DFT results

Crystal; Symmetry; Case; experimental value; Functional; Result
InCl (indium(I) chloride); P6₃/mmc, #194; -; InCl (cubic, P213): density = 4.19 g/cm³ (298 K); DFT (PBEsol); "density 3.279 g/cm³; mean distance to the nearest neighbour 3.064 Å; lattice constant a 5.308 Å; lattice constant c 6.239 Å; mean distance from the In site to its 4 nearest neighbours 3.078 Å"
Cu2AgZn; P4mm; -; -; DFT (r2SCAN); "density 9.265 g/cm³; mean distance to the nearest neighbour 2.538 Å; lattice constant a 2.867 Å; lattice constant c 6.547 Å; mean distance from the Cu site to its first shell of neighbours 2.669 Å"
Pb₃Sn₃SeS₅; Cm, #8; -; -; r2SCAN+rVV10; "density 6.330 g/cm³; mean distance to the nearest neighbour 2.773 Å; lattice constant a 7.018 Å; lattice constant b 12.16 Å; lattice constant c 7.842 Å; β of the conventional cell 107.3 °"
Ag3SbO4; R3c; -; -; DFT (r2SCAN); "density 6.859 g/cm³; mean distance to the nearest neighbour 2.048 Å; lattice constant a 8.857 Å; lattice constant c 10.89 Å; mean distance from the Sb site to its 4 nearest neighbours 1.897 Å"
Y2Rh4AlGa3; Amm2; -; -; DFT (r2SCAN); "density 7.763 g/cm³; mean distance to the nearest neighbour 2.575 Å; lattice constant a 5.968 Å; lattice constant b 5.974 Å; lattice constant c 9.906 Å; mean distance from Ga to its 5 nearest neighbours 2.461 Å"
SrGa₂Se₂Te₂; Cccm, #66; -; -; DFT (r2SCAN); "density 4.940 g/cm³; mean distance to the nearest neighbour 2.620 Å; lattice constant a 6.569 Å; lattice constant b 11.36 Å; lattice constant c 11.53 Å; mean distance from the Sr site to its 8 nearest neighbours 3.397 Å"
Pt₃S₂O₂Te₂; Cm, #8; -; -; DFT (PBEsol); "density 10.23 g/cm³; mean distance to the nearest neighbour 2.319 Å; lattice constant a 18.61 Å; lattice constant b 3.615 Å; lattice constant c 4.520 Å; β of the conventional cell 91.78 °"
HgBiOTe; C2, #5; -; -; DFT (r2SCAN); "density 9.291 g/cm³; mean distance to the nearest neighbour 2.467 Å; lattice constant a 5.775 Å; lattice constant b 5.749 Å; lattice constant c 12.20 Å; β of the conventional cell 102.5 °"
Ba₂HgCu; R3m, #160; -; -; DFT (r2SCAN); "density 5.495 g/cm³; mean distance to the nearest neighbour 3.085 Å; lattice constant a 4.707 Å; mean distance from the Hg site to its 3 nearest neighbours 2.717 Å"
TaV7W2Cr2; I4mm; -; -; DFT (PBEsol); "density 10.37 g/cm³; mean distance to the nearest neighbour 2.573 Å; lattice constant a 4.239 Å; lattice constant c 17.98 Å; mean distance from Ta to its 14 nearest neighbours 2.778 Å; mean distance from V to its 14 nearest neighbours 2.769 Å"
ZrAgIn; F-43m; -; -; DFT (r2SCAN); "density 7.696 g/cm³; mean distance to the nearest neighbour 2.802 Å; lattice constant a 6.471 Å; mean distance from the Ag site to its 8 nearest neighbours 2.802 Å"
Sn₅Pb₃O₁₂; P1, #1; -; -; DFT (r2SCAN); "density 7.902 g/cm³; mean distance to the nearest neighbour 2.116 Å; lattice constant a 5.519 Å; lattice constant b 7.487 Å; lattice constant c 7.858 Å; mean distance from Pb to its 6 nearest neighbours 2.361 Å"
CaMg3C4N8; R-3m; -; -; DFT (r2SCAN); "density 2.429 g/cm³; mean distance to the nearest neighbour 1.483 Å; lattice constant a 6.734 Å; lattice constant c 14.26 Å; mean distance from Mg to its 6 nearest neighbours 2.223 Å; mean distance from Ca to its 6 nearest neighbours 2.384 Å"
CaCu₄Tl; F4̄3m, #216; -; -; DFT (r2SCAN); "density 8.771 g/cm³; mean distance to the nearest neighbour 2.696 Å; lattice constant a 7.228 Å; mean distance from the Tl site to its 16 nearest neighbours 3.029 Å"
Sr₂CaMg₆Sb₆; P3̄1m, #162; -; -; DFT (r2SCAN); "density 4.054 g/cm³; mean distance to the nearest neighbour 2.955 Å; lattice constant a 8.148 Å; lattice constant c 7.778 Å; mean distance from Ca to its 6 nearest neighbours 3.338 Å; mean distance from Sr to its 6 nearest neighbours 3.373 Å"
Ta₃Mn; P4/mmm, #123; -; -; DFT (r2SCAN); "density 15.37 g/cm³; mean distance to the nearest neighbour 2.758 Å; lattice constant a 4.491 Å; lattice constant c 3.201 Å; mean distance from the Mn site to its 8 nearest neighbours 2.758 Å"
NiCuAs; P4/nmm, #129; -; -; DFT (r2SCAN); "density 8.230 g/cm³; mean distance to the nearest neighbour 2.410 Å; lattice constant a 3.739 Å; lattice constant c 5.690 Å; mean distance from the Cu site to its 10 nearest neighbours 2.658 Å"
PoO₂ (polonium dioxide); Fm3̄m, #225; +3% biaxial strain parallel to (001); unstrained PoO2 (Fm-3m): density = 8.9 g/cm³; hybrid DFT (HSE06); "density 9.599 g/cm³; mean distance to the nearest neighbour 2.384 Å; shortest distance from Po to its first shell of neighbours 2.384 Å; longest distance from Po to its first shell of neighbours 2.384 Å; strain normal to the (001) plane -1.530 %"
GaInSSe; R3m; -; -; DFT (PBEsol); "density 5.772 g/cm³; mean distance to the nearest neighbour 2.666 Å; lattice constant a 3.676 Å; lattice constant c 21.80 Å; mean distance from the Ga site to its 6 nearest neighbours 2.548 Å"
Cu₂SiTeS₂; Cc, #9; -; -; DFT (r2SCAN); "density 4.803 g/cm³; mean distance to the nearest neighbour 2.257 Å; lattice constant a 6.645 Å; lattice constant b 11.53 Å; lattice constant c 6.639 Å; β of the conventional cell 109.5 °"
ordered Sc₂Se₂.₅S₀.₅; Fdd2, #43; -; -; DFT (PBEsol); "density 4.436 g/cm³; mean distance to the nearest neighbour 2.614 Å; lattice constant a 10.51 Å; lattice constant b 22.66 Å; lattice constant c 7.628 Å; mean distance from S to its 4 nearest neighbours 2.565 Å"
HfMo₃CN₃; Amm2, #38; -; -; DFT (r2SCAN); "density 10.04 g/cm³; mean distance to the nearest neighbour 2.150 Å; lattice constant a 2.996 Å; lattice constant b 6.029 Å; lattice constant c 9.527 Å; mean distance from the Mo site to its 6 nearest neighbours 2.219 Å"
Zr₂VN; Immm, #71; -; -; DFT (r2SCAN); "density 6.360 g/cm³; mean distance to the nearest neighbour 2.091 Å; lattice constant a 3.303 Å; lattice constant b 3.836 Å; lattice constant c 10.19 Å; mean distance from the V site to its 2 nearest neighbours 1.918 Å"
ZnInGaTeS₃; P1, #1; -; -; hybrid DFT (HSE06); "density 4.456 g/cm³; mean distance to the nearest neighbour 2.383 Å; lattice constant a 5.513 Å; lattice constant b 5.587 Å; lattice constant c 6.759 Å; mean distance from Te to its 3 nearest neighbours 2.674 Å"